Calculated properties

free-standing (101) slab of tetragonal (P42/nmc) Hf0.5Zr0.5O2 with 5 cation layers, Miller indices referred to a 3.6 × 3.6 × 5.2 Å cell, alternating Hf and Zr planes, 3 NH3 adsorbed per 45 Å² cell on each surface by r²SCAN+rVV10 (remark: not checked against measurements; it may have no barrier to the lower form; some molecules are loosely bound and turn easily; sensitive to the arrangement of H; only metastable) → (d_1,2 − d_bulk)/d_bulk for cation planes numbered from the face with higher E_vac 0.6 %, (d_2,3 − d_bulk)/d_bulk for cation planes numbered from the face with higher E_vac 0.4 %, (d_3,4 − d_bulk)/d_bulk for cation planes numbered from the face with higher E_vac 0.9 %, (d_4,5 − d_bulk)/d_bulk for cation planes numbered from the face with higher E_vac 1.1 %